Calculated properties

- amorphous SiO2 with a free OH density of 1.4 nm⁻², etch step (*O)SiF3 + HF(g) + HF(g) → *OH + HF(g) + SiF4(g) (HF breaking the last Si-O back bond, with a second HF as the proton's relay; once the site has reacted with 2 HF), at the silicon atom originally bound to fluorine at 1.56, 1.57 and 1.58 Å and to oxygen at 1.59 Å, with the 1.59 Å bond being cleaved, 1.45 nm² slab model: r2SCAN+rVV10 (remark: one patch of a glass that a learned potential made; one site of one small amorphous model; the surface is metastable, as it has a lower form) Si-F distance at the transition state (a bond that the reaction forms) 1.87 Å, F-H distance at the transition state (a bond that the reaction forms) 1.15 Å, O-H distance at the transition state (a bond that the reaction forms) 1.23 Å, F-H distance at the transition state (a bond that the reaction breaks, shorter of two) 1.13 Å, F-H distance at the transition state (a bond that the reaction breaks, longer of two) 1.13 Å, Si-O distance at the transition state (a bond that the reaction breaks) 1.72 Å